r2SCAN predicts that LaSnSbO6 (P312) has a maximum directional lattice thermal conductivity at 300 K from the Boltzmann transport equation with r2SCAN of 9.41 W/(m K).

r2SCAN predicts that Mg2Cd3Se5 (I-4m2) has a maximum directional lattice thermal conductivity at 300 K from the Boltzmann transport equation with r2SCAN of 6.06 W/(m K).

r2SCAN predicts that lanthanum vanadate (P2_1/c) (temperature: 300) has a maximum directional lattice thermal conductivity at 300 K from the Boltzmann transport equation with r2SCAN of 2.55 W/(m K), a r2SCAN-BTE orientationally averaged lattice thermal conductivity at 300 K in the isotopically pure limit of 2.21 W/(m K), a fractional four-phonon contribution to the inverse lifetime of heat-carrying phonons at 300 K from Boltzmann transport theory at the r2SCAN level of 8.4 %, a phonon mean-free-path at a normalised accumulated thermal conductivity of 0.5 at 300 K (Peierls–Boltzmann equation, r²SCAN) of 10.7 nm, an a-axis lattice thermal conductivity at 300 K (r2SCAN, phonon BTE) of 1.94 W/(m K) and a BTE-calculated b-direction phonon thermal conductivity κph at 300 K in r2SCAN of 2.14 W/(m K).

r2SCAN+D4 gives SiS (Cmc21) a maximum directional lattice thermal conductivity at 300 K from the Boltzmann transport equation with r2SCAN of 16.34 W/(m K) and an increase in lattice thermal conductivity on isotopic purification at 300 K (dispersion-corrected r2SCAN) of 1.18 %.

r2SCAN predicts that ThTi2O6 (C2/m) has a maximum directional lattice thermal conductivity at 300 K from the Boltzmann transport equation with r2SCAN of 4.80 W/(m K).

r2SCAN predicts that GaAlP2 (P-4m2) has a maximum directional lattice thermal conductivity at 300 K from the Boltzmann transport equation with r2SCAN of 57.28 W/(m K) and a r2SCAN isotope effect P = (κ_pure − κ_nat)/κ_nat on the lattice thermal conductivity at 300 K of 2.8 %.

r2SCAN gives Sc3AlO6 (R-3) a maximum directional lattice thermal conductivity at 300 K from the Boltzmann transport equation with r2SCAN of 18.21 W/(m K).

r2SCAN+rVV10 predicts that Cu2MgSnTe4 (I-42m) has a maximum directional lattice thermal conductivity at 300 K from the Boltzmann transport equation with r2SCAN of 6.54 W/(m K).

r2SCAN gives Sr3AsP2 (P-62m) a maximum directional lattice thermal conductivity at 300 K from the Boltzmann transport equation with r2SCAN of 3.79 W/(m K).

r2SCAN+rVV10 predicts that K2GeSe3 (P-1) has a maximum directional lattice thermal conductivity at 300 K from the Boltzmann transport equation with r2SCAN of 0.83 W/(m K).

r2SCAN gives Mg3ZnS4 (P-43m) a maximum directional lattice thermal conductivity at 300 K from the Boltzmann transport equation with r2SCAN of 17.72 W/(m K).

r2SCAN predicts that PbZrO4 (P2/c) (temperature: 300) has a maximum directional lattice thermal conductivity at 300 K from the Boltzmann transport equation with r2SCAN of 10.40 W/(m K), a r2SCAN-BTE orientationally averaged lattice thermal conductivity at 300 K in the isotopically pure limit of 8.93 W/(m K), a fractional four-phonon contribution to the inverse lifetime of heat-carrying phonons at 300 K from Boltzmann transport theory at the r2SCAN level of 3.4 %, a phonon mean-free-path at a normalised accumulated thermal conductivity of 0.5 at 300 K (Peierls–Boltzmann equation, r²SCAN) of 45.8 nm, an a-axis lattice thermal conductivity at 300 K (r2SCAN, phonon BTE) of 9.64 W/(m K) and a BTE-calculated b-direction phonon thermal conductivity κph at 300 K in r2SCAN of 6.84 W/(m K).

r2SCAN predicts that NaSi (C2/c) has a maximum directional lattice thermal conductivity at 300 K from the Boltzmann transport equation with r2SCAN of 0.94 W/(m K).

r2SCAN gives CdSb-type zinc monoarsenide a maximum directional lattice thermal conductivity at 300 K from the Boltzmann transport equation with r2SCAN of 3.56 W/(m K).

r2SCAN predicts that Zn4Se3S (R3m) has a maximum directional lattice thermal conductivity at 300 K from the Boltzmann transport equation with r2SCAN of 15.99 W/(m K).

r2SCAN predicts that PbSb2O6-type strontium metaantimonate has a maximum directional lattice thermal conductivity at 300 K from the Boltzmann transport equation with r2SCAN of 12.99 W/(m K).

r2SCAN predicts that Ca2Sn3O8 (C2/m) has a maximum directional lattice thermal conductivity at 300 K from the Boltzmann transport equation with r2SCAN of 12.82 W/(m K).

r2SCAN gives CdZnS2 (P-4m2) a maximum directional lattice thermal conductivity at 300 K from the Boltzmann transport equation with r2SCAN of 14.39 W/(m K).

r2SCAN+rVV10 predicts that AgIn2AsTe2 (Cc) (temperature: 300) has a maximum directional lattice thermal conductivity at 300 K from the Boltzmann transport equation with r2SCAN of 2.14 W/(m K), a r2SCAN-BTE orientationally averaged lattice thermal conductivity at 300 K in the isotopically pure limit of 1.91 W/(m K), a fractional four-phonon contribution to the inverse lifetime of heat-carrying phonons at 300 K from Boltzmann transport theory at the r2SCAN level of 23.8 %, a phonon mean-free-path at a normalised accumulated thermal conductivity of 0.5 at 300 K (Peierls–Boltzmann equation, r²SCAN) of 102.0 nm, an a-axis lattice thermal conductivity at 300 K (r2SCAN, phonon BTE) of 1.78 W/(m K) and a BTE-calculated b-direction phonon thermal conductivity κph at 300 K in r2SCAN of 1.82 W/(m K).

r2SCAN gives MgZnO2 (P3m1) a maximum directional lattice thermal conductivity at 300 K from the Boltzmann transport equation with r2SCAN of 51.36 W/(m K).

r2SCAN+rVV10 gives Ba2CdAs2 (Cmc2_1) a maximum directional lattice thermal conductivity at 300 K from the Boltzmann transport equation with r2SCAN of 2.12 W/(m K).

r2SCAN predicts that ZnBe3Se4 (P-43m) has a maximum directional lattice thermal conductivity at 300 K from the Boltzmann transport equation with r2SCAN of 28.06 W/(m K).

r2SCAN predicts that HgSiN2 (Pna2_1) has a maximum directional lattice thermal conductivity at 300 K from the Boltzmann transport equation with r2SCAN of 5.56 W/(m K).

r2SCAN+rVV10 gives Mg4ZnSe5 (R3m) a maximum directional lattice thermal conductivity at 300 K from the Boltzmann transport equation with r2SCAN of 15.03 W/(m K) and an increase in lattice thermal conductivity on isotopic purification at 300 K (dispersion-corrected r2SCAN) of 7.0 %.

r2SCAN gives LuInO3 (P6_3cm) a maximum directional lattice thermal conductivity at 300 K from the Boltzmann transport equation with r2SCAN of 10.70 W/(m K).

r2SCAN+rVV10 predicts that chalcopyrite cadmium tin phosphide has a maximum directional lattice thermal conductivity at 300 K from the Boltzmann transport equation with r2SCAN of 16.97 W/(m K).

r2SCAN+rVV10 predicts that MgCd2ZnS4 (I-4) has a maximum directional lattice thermal conductivity at 300 K from the Boltzmann transport equation with r2SCAN of 8.24 W/(m K).

r2SCAN+rVV10 gives ZrSeS2 (P2_1/m) a maximum directional lattice thermal conductivity at 300 K from the Boltzmann transport equation with r2SCAN of 22.77 W/(m K).

r2SCAN predicts that Sr2Sc2O5 (Ima2) (temperature: 300) has a maximum directional lattice thermal conductivity at 300 K from the Boltzmann transport equation with r2SCAN of 3.59 W/(m K), a r2SCAN-BTE orientationally averaged lattice thermal conductivity at 300 K in the isotopically pure limit of 3.36 W/(m K), a fractional four-phonon contribution to the inverse lifetime of heat-carrying phonons at 300 K from Boltzmann transport theory at the r2SCAN level of 10.9 %, a phonon mean-free-path at a normalised accumulated thermal conductivity of 0.5 at 300 K (Peierls–Boltzmann equation, r²SCAN) of 34.5 nm, an a-axis lattice thermal conductivity at 300 K (r2SCAN, phonon BTE) of 3.14 W/(m K) and a BTE-calculated b-direction phonon thermal conductivity κph at 300 K in r2SCAN of 3.35 W/(m K).

r2SCAN+rVV10 predicts that Zn2SiTe4 (I-42m) has a maximum directional lattice thermal conductivity at 300 K from the Boltzmann transport equation with r2SCAN of 6.83 W/(m K).

r2SCAN predicts that beta-zirconium molybdate has a maximum directional lattice thermal conductivity at 300 K from the Boltzmann transport equation with r2SCAN of 2.64 W/(m K).

r2SCAN gives Li2InAlTe4 (I-4) a maximum directional lattice thermal conductivity at 300 K from the Boltzmann transport equation with r2SCAN of 6.12 W/(m K).